DFT results

hexagonal BeH2SiSr2 (#194)
functional: r2SCAN+rVV10
density: 3.15 g/cm³
energy above competing phases: 55 meV/atom
cohesive energy: 3.36 eV/atom
states at Fermi level: 0.13 per eV per atom

(021)-oriented monoclinic AgCs2F3H2I2 surface (#5)
functional: r2SCAN+rVV10
surface energy: 0.24 J/m²

MgO (Fm-3m)
functional: derived from r2SCAN, and from the RPA on the lowest face (on RPBE's orbitals, with r2SCAN's relaxation)
Griffith toughness by the RPA: 0.82 MPa √m

monoclinic GeHf2S4Se (#11)
functional: hybrid DFT (HSE06)
theoretical band gap: 1.04 eV